DFT results

Within r²SCAN, monoclinic Pb8TeSSe6 (P2/m) is found to have a mixing energy relative to Pb4SSe3 and Pb4TeSe3 in the R-3m structure of 7.947 meV per atom.